First-principles data

According to HSE06, the (1 0 0) surface of CsAuSe3 (C2/c, #15) (slab thickness = 9.1 Å) has a surface energy of 0.12 J/m².
According to HSE12s, the (1 0 0) surface of Na2BaSiSe4 (I-42m, #121) (slab thickness = 11.1 Å) (remark: doubtful: it includes the strain energy of another functional's geometry) has a surface energy of 0.31 J/m².
According to rev-vdW-DF2, the (11-20) surface of CoAg (P3m1, #156) (slab thickness = 8.1 Å) (remark: doubtful: it includes the strain energy of another functional's geometry) has a surface energy of 1.41 J/m².
According to r2SCAN, the (0 0 1) surface of Ti2MoGe2Si4 (C222, #21) (slab thickness = 19.6 Å) has a surface energy of 2.10 J/m².
According to PBEsol, the (11-20) surface of ordered Zr2CTe0.5Se0.5 (P-6m2, #187) (slab thickness = 8.7 Å) has a surface energy of 2.00 J/m².
According to PBEsol, the (1 1 0) surface of ordered Hf0.5Ti1.5Cu (P4mm, #99) (slab thickness = 4.2 Å) has a surface energy of 2.07 J/m².
According to vdW-DF-cx, the (1 1 0) surface of FrInO2 (I-42d, #122) (slab thickness = 20.2 Å) (remark: doubtful: it includes the strain energy of another functional's geometry) has a surface energy of 0.79 J/m².
At the PBEsol level, the (11-20) surface of LaPdCuGa (R3m, #160) (slab thickness = 4.3 Å) shows a surface energy of 1.21 J/m².
At the PBEsol level, the (0 1 0) surface of Sc6Se2S3 (C2/m, #12) (slab thickness = 5.5 Å) shows a surface energy of 1.15 J/m².
At the PBEsol level, the (1 0 0) surface of La2Pd2In (P4/mbm, #127) (slab thickness = 3.9 Å) shows a surface energy of 1.20 J/m².
According to LDA, the (11-20) surface of CsYSnCl6 (P312, #149) (slab thickness = 3.6 Å) (remark: doubtful: it includes the strain energy of another functional's geometry) has a surface energy of 0.24 J/m².
At the LDA level, the (1 1 0) surface of MgScNiCu (F-43m, #216) (slab thickness = 8.8 Å) (remark: doubtful: it includes the strain energy of another functional's geometry) shows a surface energy of 1.73 J/m².
According to PET-OMAD-S (machine-learned potential), the (11-20) surface of Lu2Te3 (lutetium sesquitelluride) (R-3, #148) (slab thickness = 11.0 Å) has a surface energy of 0.46 J/m².
According to r2SCAN+D4, the (010) surface of Ba2SiO2S2 (P21/m) (6.1 Å film) has a surface energy of 0.56 J/m².
At the CHGNet 0.3.0 (machine-learned potential) level, the (11-20) surface of TbAl2Ge2 (P-3m1, #164) (slab thickness = 8.4 Å) shows a surface energy of 0.58 J/m².
At the PBEsol level, the (1 1 0) surface of L10 FeNi (P4/mmm, #123) (slab thickness = 8.7 Å) shows a surface energy of 2.74 J/m².
According to r2SCAN+SOC, the (0 1 0) surface of SrRhBi (P21/m, #11) (slab thickness = 9.0 Å) has a surface energy of 0.85 J/m².
At the HSE06 level, the (1 0 1) surface of Ta5Rh4Pt (P4/mmm, #123) (slab thickness = 11.2 Å) (remark: doubtful: it includes the strain energy of another functional's geometry) shows a surface energy of 2.78 J/m².
At the PBEsol level, the (10-10) surface of NbV5 (P-3m1) (11.1 Å film) shows a surface energy of 2.83 J/m².
According to optB86b-vdW, the (11-20) surface of ordered Sr0.5Ca0.5AuSn (P-3m1, #164) (slab thickness = 9.6 Å) (remark: doubtful: it includes the strain energy of another functional's geometry) has a surface energy of 1.00 J/m².
At the PET-OMat-S (machine-learned potential) level, the (1 0 0) surface of La2Ni2Ga (P4/mbm, #127) (slab thickness = 7.2 Å) shows a surface energy of 0.94 J/m².
According to PBEsol, the (1 1 0) surface of CsKPdH2 (I4mm, #107) (slab thickness = 12.0 Å) has a surface energy of 0.16 J/m².
According to LDA, the (1 1 0) surface of NiCu4Al5 (P4/mmm, #123) (slab thickness = 8.3 Å) (remark: doubtful: it includes the strain energy of another functional's geometry) has a surface energy of 1.26 J/m².
According to MACE-MPA-0 (machine-learned potential), the (1 0 1) surface of Ti5Se4 (I4/m, #87) (slab thickness = 9.7 Å) has a surface energy of 1.18 J/m².
According to PBEsol, the (0 0 1) surface of VCr2Pt8 (Immm, #71) (slab thickness = 11.5 Å) has a surface energy of 2.32 J/m².
At the LDA level, the (100) surface of TaWO4 (Pmn21) (4.1 Å film) (remark: doubtful: it includes the strain energy of another functional's geometry) shows a surface energy of 2.12 J/m².
According to r2SCAN+SOC, the (0 1 0) surface of Rh5Al (Cmmm, #65) (slab thickness = 11.4 Å) (remark: doubtful: it includes the strain energy of another functional's geometry) has a surface energy of 2.39 J/m².
At the r2SCAN level, the (11-20) surface of CoCuO3 (R-3, #148) (slab thickness = 7.2 Å) (remark: doubtful: the cell isn't fully relaxed) shows a surface energy of 1.09 J/m².
According to optB88-vdW, the (11-20) surface of BaPd2Ge (R-3m, #166) (slab thickness = 13.1 Å) (remark: doubtful: it includes the strain energy of another functional's geometry) has a surface energy of 0.96 J/m².
According to PBEsol, the (11-20) surface of MgZr2N (R3m) (9.8 Å film) has a surface energy of 1.74 J/m².
According to r2SCAN+SOC, the (1 1 0) surface of TiRh8 (I4/mmm, #139) (slab thickness = 5.7 Å) (remark: doubtful: it includes the strain energy of another functional's geometry) has a surface energy of 2.40 J/m².
At the PBEsol level, the (0 1 0) surface of ordered Hf0.5Zr0.5N (C2/m, #12) (slab thickness = 7.9 Å) shows a surface energy of 2.85 J/m².